{"formula": "CsGeI6Np", "sg": "C2, No. 5", "xc": "r²SCAN+rVV10", "conduction-band effective mass along a [mₑ]": 32}
{"formula": "Ba5N6Zr2", "sg": "P-1, No. 2", "xc": "r2SCAN", "effective mass mn* for electrons 21° away from [1−10] [mₑ]": 0.52, "effective mass of conduction electrons along a direction inclined 17° to the reciprocal lattice vector a* [mₑ]": 0.66, "effective electron mass at 13° to the c direction [mₑ]": 0.70}
{"formula": "Ag2O4Sb", "sg": "P4_122, No. 91", "xc": "r2SCAN", "me* in the ab plane [mₑ]": 25, "electron effective mass along the c axis [mₑ]": 4.7}
{"formula": "K2ThGeTe4", "sg": "P2/m", "xc": "r²SCAN+rVV10", "electron m* (∥ b) [mₑ]": 0.49, "conduction-band effective mass along the [101] axis [mₑ]": 0.66, "effective mass mn* for electrons 5° away from [10−1] [mₑ]": 19}
{"formula": "MnBO3", "sg": "R-3", "xc": "r²SCAN+U", "me* in the ab plane [mₑ]": 2.8, "electron effective mass along the c axis [mₑ]": 2.3}
{"formula": "Li2PaRb2Te4", "sg": "C2/m, No. 12", "xc": "r²SCAN+rVV10", "electron m* (∥ b) [mₑ]": 2.7, "effective electron mass at 4° to the c direction [mₑ]": 27}
{"formula": "Cl2OSe", "sg": "P2_1/c, No. 14", "xc": "r²SCAN+rVV10", "electron effective mass along the c axis [mₑ]": 1.1, "electron m* (∥ b) [mₑ]": 1.4, "me* (⊥ bc) [mₑ]": 3.4}
{"formula": "O4S3Y4", "sg": "Amm2, No. 38", "xc": "r2SCAN", "conduction-band effective mass along a [mₑ]": 0.15, "electron m* (∥ b) [mₑ]": 1.8, "electron effective mass along the c axis [mₑ]": 5.2}
{"formula": "Mg2N8Si5", "sg": "Cc, No. 9", "xc": "r2SCAN", "electron m* (∥ b) [mₑ]": 0.43, "effective electron mass at 31° to the c direction [mₑ]": 0.43, "effective mass of conduction electrons along a direction inclined 31° to the reciprocal lattice vector a* [mₑ]": 0.48}
{"formula": "Cl6PbRbTi", "sg": "P1, No. 1", "xc": "r²SCAN+U+rVV10", "effective electron mass at 17° to the c direction [mₑ]": 6.5, "electron effective mass m* along a direction tilted 18° from the reciprocal axis b* [mₑ]": 12, "effective mass of conduction electrons along a direction inclined 16° to the reciprocal lattice vector a* [mₑ]": 20}
{"formula": "Mg2VO3", "sg": "Immm", "xc": "r²SCAN+U", "conduction-band effective mass along a [mₑ]": 0.38, "electron effective mass along the c axis [mₑ]": 0.38, "electron m* (∥ b) [mₑ]": 0.43}
{"formula": "C20H30N8O8", "sg": "P-1", "xc": "r²SCAN+rVV10", "electron effective mass m* along a direction tilted 18° from the reciprocal axis b* [mₑ]": 8.5}
{"formula": "C8H4N2", "sg": "P2_1/c, No. 14", "xc": "r²SCAN+rVV10", "effective mass of conduction electrons along a direction inclined 21° to the reciprocal lattice vector a* [mₑ]": 1.7, "electron m* (∥ b) [mₑ]": 5.5, "effective mass mn* for electrons 5° away from [10−1] [mₑ]": 5.8}
{"formula": "Gd2S3-type O3Sc2", "xc": "r2SCAN", "electron effective mass along the c axis [mₑ]": 0.82, "conduction-band effective mass along a [mₑ]": 0.87, "electron m* (∥ b) [mₑ]": 0.94}
{"formula": "Ba3I2Se4", "sg": "C2/c, No. 15", "xc": "r²SCAN+rVV10", "effective mass mn* for electrons 23° away from [101] [mₑ]": 0.45, "electron m* (∥ b) [mₑ]": 1.1, "effective mass mn* for electrons 10° away from [10−1] [mₑ]": 36}
{"formula": "Na6O5Po", "sg": "I4mm, No. 107", "xc": "r2SCAN", "me* in the ab plane [mₑ]": 6.4, "electron effective mass along the c axis [mₑ]": 0.39}
{"formula": "BrCl3Se", "sg": "Cc, No. 9", "xc": "r²SCAN+rVV10", "effective electron mass at 17° to the a direction [mₑ]": 0.57, "electron m* (∥ b) [mₑ]": 2.3, "electron effective mass at 17° from c* [mₑ]": 2.7}
{"formula": "Mg3Sb2", "sg": "R-3c", "xc": "r²SCAN+rVV10", "me* in the ab plane [mₑ]": 0.39, "electron effective mass along the c axis [mₑ]": 0.36}
{"formula": "CdCl6KMn", "sg": "C2/c, No. 15", "xc": "r²SCAN+U+rVV10", "electron m* (∥ b) [mₑ]": 6.3, "effective mass of conduction electrons along a direction inclined 27° to the reciprocal lattice vector a* [mₑ]": 18}
{"formula": "BaIrO5Rb2", "sg": "Immm, No. 71", "xc": "r2SCAN", "conduction-band effective mass along a [mₑ]": 1.0, "electron m* (∥ b) [mₑ]": 8.1, "electron effective mass along the c axis [mₑ]": 26}
{"formula": "BaPtO3", "sg": "P63cm", "xc": "r2SCAN", "me* in the ab plane [mₑ]": 4.8, "electron effective mass along the c axis [mₑ]": 1.1}
{"formula": "KNaSO4", "sg": "P3m1", "xc": "r2SCAN", "me* in the ab plane [mₑ]": 0.58, "electron effective mass along the c axis [mₑ]": 0.53}
{"formula": "O8SrTe3", "sg": "P4_2/m, No. 84", "xc": "r2SCAN", "me* in the ab plane [mₑ]": 1.5, "electron effective mass along the c axis [mₑ]": 0.31}
{"formula": "C14H10O2", "sg": "P-1", "xc": "r²SCAN+rVV10", "electron effective mass at 20° from c* [mₑ]": 2.7, "effective electron mass at 12° to the a direction [mₑ]": 4.5, "electron effective mass m* along a direction tilted 14° from the reciprocal axis b* [mₑ]": 21}